First-principles data

| Compound | Space group | Case | Functional | Surface energy [J/m²] |
|---|---|---|---|---|
| MgW₂O₆ | Pmn2₁ | (210) facet, O termination above O and W₂O | r2SCAN+U | 0.84 |
| YAlO₃ | Cmcm | (110) facet, AlO termination above Y₂AlO₃ | r2SCAN meta-GGA | 1.29 |